{"compound": "a-SiO2 with 4.1 F atoms/nm²", "system": "etch step (*O)SiF3 + H2O(g) → *OH + SiF3(OH)(g) (H2O breaking the last Si-O back bond; once the site has reacted with 2 HF), at the Si that starts bonded to F at 1.56, F at 1.57, F at 1.57 and O at 1.60 Å, whose 1.60 Å bond breaks, 1.45 nm² cell", "method": "transition-state theory on HSE06-D3(BJ)//r²SCAN+rVV10 with a CCSD(T) cluster correction", "remark": "r2SCAN+rVV10 missed its lab check on barriers; one patch of a glass that a learned potential made; one site of one small amorphous model; the surface is metastable, as it has a lower form", "log10 of the rate of crossing the barrier in s⁻¹ (from the gas at 1 Torr, per free site, 25 °C)": -12.5, "log10 of the rate of crossing the barrier in s⁻¹ (from the gas at 1 Torr, per free site, 250 °C)": -6.4, "log10 of the rate of crossing the barrier in s⁻¹ (from the gas at 1 Torr, per free site, 600 °C)": -3.1, "log10 of the rate constant of crossing the barrier in s⁻¹ (from the adsorbed state, 25 °C)": -10.5, "log10 of the rate constant of crossing the barrier in s⁻¹ (from the adsorbed state, 250 °C)": -1.1, "log10 of the rate constant of crossing the barrier in s⁻¹ (from the adsorbed state, 600 °C)": 3.9}
{"compound": "Si0.5Ge0.5(100)-2×1 capped with one H per dimer atom", "system": "etch step H2O2(g) → H2O (near the surface, with no covalent bond to it) + O (on its neighbour Si and a further Si), with the surface's Si-Si parted (the first reaction of H2O2 near the Ge-Si back bond of (*Si)2(*SiH)GeH), near the site: one Si atom starts bonded to Si at 2.35, Ge at 2.38, Ge at 2.40, Ge at 2.41 Å, 1.22 nm² cell", "method": "transition-state theory on rev-vdW-DF2//r²SCAN+rVV10", "remark": "r2SCAN+rVV10 missed its lab check on barriers; another bond may react more easily; one random arrangement of the alloy", "log10 of the rate of crossing the barrier in s⁻¹ (from the gas at 1 Torr, per free site, 25 °C)": -0.9, "log10 of the rate of crossing the barrier in s⁻¹ (from the gas at 1 Torr, per free site, 250 °C)": 0.5, "log10 of the rate of crossing the barrier in s⁻¹ (from the gas at 1 Torr, per free site, 600 °C)": 1.5, "log10 of the rate constant of crossing the barrier in s⁻¹ (from the adsorbed state, 25 °C)": 4.9, "log10 of the rate constant of crossing the barrier in s⁻¹ (from the adsorbed state, 250 °C)": 7.9, "log10 of the rate constant of crossing the barrier in s⁻¹ (from the adsorbed state, 600 °C)": 9.5}
{"compound": "Ge(100)-2×1 covered by SH and H (one each per dimer), same-side SH arrangement along the dimer row", "system": "reaction S-H* + Si2Cl6 → S-Si(SiCl3)Cl2* + HCl (first ligand exchange; SiCl3 = trichlorosilyl), 1.28 nm² cell", "method": "transition-state theory on rev-vdW-DF2//r²SCAN+rVV10", "remark": "r2SCAN+rVV10 missed its lab check on barriers", "log10 of the rate of crossing the barrier in s⁻¹ (from the gas at 1 Torr, per free site, 100 °C)": -7.2, "log10 of the rate of crossing the barrier in s⁻¹ (from the gas at 1 Torr, per free site, 200 °C)": -5.8, "log10 of the rate of crossing the barrier in s⁻¹ (from the gas at 1 Torr, per free site, 300 °C)": -4.8, "log10 of the rate of crossing the barrier in s⁻¹ (from the gas at 1 Torr, per free site, 400 °C)": -4.1, "log10 of the rate constant of crossing the barrier in s⁻¹ (from the adsorbed state, 100 °C)": 0.7, "log10 of the rate constant of crossing the barrier in s⁻¹ (from the adsorbed state, 200 °C)": 3.0}
{"compound": "amorphous Si3N4 with NH2 and NH surface densities of 4.3 and 4.3 nm⁻²", "system": "etch step (*N)SiF3 + H2O(g) → *NH + SiF3(OH)(g) (H2O breaking the last Si-N back bond; once the site has reacted with 2 HF), at the Si that starts bonded to F at 1.58, F at 1.58, F at 1.58 and N at 1.67 Å, whose 1.67 Å bond breaks, 1.16 nm² cell", "method": "transition-state theory on rev-vdW-DF2//r²SCAN+rVV10", "remark": "r2SCAN+rVV10 missed its lab check on barriers; a lower path may exist; its edge-sharing tetrahedra may be unusually reactive; one patch of a glass that a learned potential made; one site of one small amorphous model; the surface is metastable, as it has a lower form", "log10 of the rate of crossing the barrier in s⁻¹ (from the gas at 1 Torr, per free site, 25 °C)": -12.0, "log10 of the rate of crossing the barrier in s⁻¹ (from the gas at 1 Torr, per free site, 250 °C)": -6.1, "log10 of the rate of crossing the barrier in s⁻¹ (from the gas at 1 Torr, per free site, 600 °C)": -2.9, "log10 of the rate constant of crossing the barrier in s⁻¹ (from the adsorbed state, 25 °C)": -8.0, "log10 of the rate constant of crossing the barrier in s⁻¹ (from the adsorbed state, 250 °C)": 0.3, "log10 of the rate constant of crossing the barrier in s⁻¹ (from the adsorbed state, 600 °C)": 4.8}